Calculated properties

SrIn₂I₄ [C2/m, #12]
functional: r2SCAN meta-GGA
conduction-band effective mass: 0.50 mₑ

Sr₂HfTe₄ [Pbam, #55], (010) slab, 19.7 Å slab
functional: TASK
electron affinity (EA): 2.9 eV

K₂Te₃ [Pnma, #62], Se_Te defect (6-fold site), 1 out of 24
functional: r2SCAN+D3(BJ)
theoretical largest energy gap near the Fermi level: 0.680 eV
theoretical electronic gap between occupied and empty levels: 0.680 eV

Fe2TlS3 [Cmcm], neutral S vacancy (4-fold site), 24-atom cell
functional: HSE06 hybrid DFT
largest local spin magnetic moment μ_spin: 3.412 μ_B